Simulation summary

[DFT-PBEsol] RaCoO6At (P312), neutral interstitial Cu atom, 27-atom simulation cell: net magnetic moment of the simulation cell (spin only) = 0.926 μ_B, largest atomic spin magnetic moment = 0.108 μ_B
[DFT-r2SCAN] cadmium mercury telluride (CdHg4Te5) (I-4), Br-for-Te substitution (next to 4 Hg), with 6.67% bromine: calculated energy gap between occupied and unoccupied states = 0.000 eV
[MACE-MPA-0 (machine-learned potential)] cadmium arsenide (CdAs2) (I4122), Pd-for-Cd substitution, 1-in-16 replacement: substitution energy E_sub = 0.23 eV
[DFT-r2SCAN] Fe6CoGe (R-3m), Al substituting for Fe (next to 3 Co, 10 Fe and 1 Ge), 1 in 24: lattice parameter a = 4.056 Å, lattice parameter c = 20.02 Å, average distance from the dopant site to its 14 nearest neighbors = 2.662 Å, per-atom volume change ΔV/V0 = 0.401 %
[HISS] fergusonite SmNbO4: magnetization M = 0.83 μB per atom
[optB88-vdW] tantalum selenide (Ta2Se3) (P21/m): calculated energy band gap = 0.00 eV
[DFT-PBEsol] Mn-Ni-Zn compound Mn2Ni4Zn3 (C2/m): electronic DOS in a window of about ±0.2 eV centered on the Fermi energy = 0.520 states/eV per atom, DOS spin polarization near EF = 7.61 %, largest atomic spin magnetic moment = 3.131 μ_B
[rVV10] RbVOBr4 (C2), neutral interstitial Br, 28 atoms per supercell, pure elements as reference: defect formation enthalpy ΔHf = 0.57 eV
[PET-OMat-S (machine-learned potential)] platinum nickel silicide (PtNi2Si4) (R-3m), (11-20) slab, film thickness 5.5 Å: surface energy per unit area = 1.43 J/m2
[DFT-HSE06] hafnium cobalt boride (Hf2Co5B4) (Fmmm), Au-for-Co substitution (site 1 of 3), 1-in-15 replacement: substitution energy E_sub = 2.50 eV
[DFT (LDA)] Mg-Ir-Rh compound Mg6Ir2Rh, slab cut parallel to the (0001) plane, thickness ≈ 8 Å, indices referred to the ordered cell, Hg substituted for the outermost Mg: electronic DOS in a window of about ±0.2 eV centered on the Fermi energy = 0.453 states/eV per atom
[DFT-r2SCAN] double perovskite Ca2FeOsO6: shortest nearest-neighbor distance = 1.964 Å